As measured, LiFeO2 (cubic, Fm-3m) has a density of 4.368 g/cm³ (single crystal). Within r2SCAN+U, γ-lithium iron(III) oxide (space group I41/amd, No. 141) is found to have a calculated density of 4.40 g cm⁻³ and an energy above the lowest-energy combination of other phases of -60 meV atom⁻¹. Sr4CaTi4VN10 (space group P21/m, No. 11) was studied in r2SCAN, where its calculated density equals 4.54 g cm⁻³, its energy above the lowest-energy combination of other phases equals 38 meV atom⁻¹, its cohesive energy per atom equals 5.57 eV atom⁻¹ and its DOS at the Fermi level equals 0.09 per eV per atom. MnAl2Sn (space group P4/mmm, No. 123) was studied in r2SCAN, where its calculated density equals 5.26 g cm⁻³, its energy above the lowest-energy combination of other phases equals 300 meV atom⁻¹, its cohesive energy per atom equals 3.32 eV atom⁻¹ and its DOS at the Fermi level equals 0.44 per eV per atom. Within HSE06+D3, VOSe (space group C2/m, No. 12) is found to have a calculated density of 5.11 g cm⁻³. Within r2SCAN, Ta2ON2 (space group Pbca, No. 61) is found to have a calculated density of 11.55 g cm⁻³, an energy above the lowest-energy combination of other phases of 63 meV atom⁻¹ and a cohesive energy per atom of 7.45 eV atom⁻¹. Within r2SCAN, dimanganese arsenide (space group P4/nmm, No. 129) is found to have a calculated density of 6.52 g cm⁻³, an energy above the lowest-energy combination of other phases of -3 meV atom⁻¹, a cohesive energy per atom of 3.47 eV atom⁻¹ and a DOS at the Fermi level of 0.42 per eV per atom. V3GaC (space group Cmcm, No. 63) was studied in r2SCAN, where its calculated density equals 6.49 g cm⁻³, its energy above the lowest-energy combination of other phases equals 15 meV atom⁻¹, its cohesive energy per atom equals 5.38 eV atom⁻¹ and its DOS at the Fermi level equals 0.54 per eV per atom. Within r2SCAN, YTaN (space group R-3m, No. 166) is found to have a calculated density of 9.60 g cm⁻³, an energy above the lowest-energy combination of other phases of 303 meV atom⁻¹, a cohesive energy per atom of 6.63 eV atom⁻¹ and a DOS at the Fermi level of 0.36 per eV per atom. ScTiFeCo3GaAl (space group R3m) was studied in r2SCAN, where its calculated density equals 6.74 g cm⁻³, its energy above the lowest-energy combination of other phases equals 138 meV atom⁻¹, its cohesive energy per atom equals 4.64 eV atom⁻¹ and its DOS at the Fermi level equals 0.30 per eV per atom. AlSn2Bi (space group R-3m) was studied in r2SCAN+rVV10, where its calculated density equals 6.04 g cm⁻³, its energy above the lowest-energy combination of other phases equals 187 meV atom⁻¹, its cohesive energy per atom equals 3.12 eV atom⁻¹ and its DOS at the Fermi level equals 0.54 per eV per atom. Sc5Ni2 (space group C2/c, No. 15) was studied in r2SCAN, where its calculated density equals 4.04 g cm⁻³, its energy above the lowest-energy combination of other phases equals 10 meV atom⁻¹, its cohesive energy per atom equals 4.48 eV atom⁻¹ and its DOS at the Fermi level equals 1.21 per eV per atom. Tl3LuMg2Cd4Zn6Sc2S18 (space group P-3m1, No. 164) (non-spin-polarized) was studied in r2SCAN, where its calculated density equals 4.87 g cm⁻³ and its cohesive energy per atom equals 3.65 eV atom⁻¹. Within r2SCAN+rVV10, Au2O3Se3S (space group P1) is found to have a calculated density of 6.48 g cm⁻³, an energy above the lowest-energy combination of other phases of 28 meV atom⁻¹ and a cohesive energy per atom of 3.57 eV atom⁻¹. Al3C (space group P-3m1) was studied in r2SCAN, where its calculated density equals 2.89 g cm⁻³, its energy above the lowest-energy combination of other phases equals 183 meV atom⁻¹, its cohesive energy per atom equals 4.54 eV atom⁻¹ and its DOS at the Fermi level equals 0.16 per eV per atom. Within r2SCAN+rVV10, CuGaGeP3 (space group P2221, No. 17) is found to have a calculated density of 4.37 g cm⁻³, an energy above the lowest-energy combination of other phases of 48 meV atom⁻¹, a cohesive energy per atom of 3.87 eV atom⁻¹ and a DOS at the Fermi level of 0.24 per eV per atom. Experiment gives NiS (millerite, R3m) a density of 5.36 g/cm³. Experiment gives NiS (phase not stated) a cohesive energy of 797 kJ/mol (heats of formation). Within r2SCAN+rVV10, NiS (space group F-43m) is found to have a calculated density of 4.87 g cm⁻³, a cohesive energy per atom of 4.41 eV atom⁻¹ and a DOS at the Fermi level of 0.94 per eV per atom. CaCePaO5F (space group Cm) was studied in r2SCAN, where its calculated density equals 7.08 g cm⁻³, its energy above the lowest-energy combination of other phases equals 38 meV atom⁻¹ and its cohesive energy per atom equals 6.91 eV atom⁻¹. Within r2SCAN, MgHfMn2 (space group P4/mmm, No. 123) is found to have a calculated density of 7.18 g cm⁻³, an energy above the lowest-energy combination of other phases of 230 meV atom⁻¹, a cohesive energy per atom of 3.55 eV atom⁻¹ and a DOS at the Fermi level of 0.63 per eV per atom. MnNi2 (space group I41/amd) was studied in r2SCAN, where its calculated density equals 8.29 g cm⁻³, its energy above the lowest-energy combination of other phases equals 40 meV atom⁻¹, its cohesive energy per atom equals 4.37 eV atom⁻¹ and its DOS at the Fermi level equals 0.51 per eV per atom. Zr2Ge3 (space group Fdd2) was studied in r2SCAN, where its calculated density equals 7.09 g cm⁻³, its energy above the lowest-energy combination of other phases equals 115 meV atom⁻¹, its cohesive energy per atom equals 5.21 eV atom⁻¹ and its DOS at the Fermi level equals 0.29 per eV per atom. Within r2SCAN+rVV10, FeGeS2 (space group P21/m) is found to have a calculated density of 4.05 g cm⁻³, an energy above the lowest-energy combination of other phases of 105 meV atom⁻¹ and a cohesive energy per atom of 4.11 eV atom⁻¹. In the lab, B2O3 (P3121) shows a density of 2.56 g/cm³ (B2O3-I (hexagonal)) and a cohesive energy of 6.4718 eV per atom (hexagonal, 0 K). Within r2SCAN, α-boron oxide (space group P3121, No. 152) is found to have a calculated density of 2.53 g cm⁻³, an energy above the lowest-energy combination of other phases of -1553 meV atom⁻¹ and a cohesive energy per atom of 6.72 eV atom⁻¹. Ta3Si2 (space group P4/mbm) (no spin) was studied in r2SCAN, where its calculated density equals 12.74 g cm⁻³, its cohesive energy per atom equals 7.25 eV atom⁻¹ and its DOS at the Fermi level equals 0.571 per eV per atom. Within r2SCAN, Mn3FeGe3 (space group P-6c2, No. 188) is found to have a calculated density of 7.03 g cm⁻³, an energy above the lowest-energy combination of other phases of 102 meV atom⁻¹, a cohesive energy per atom of 3.77 eV atom⁻¹ and a DOS at the Fermi level of 0.49 per eV per atom.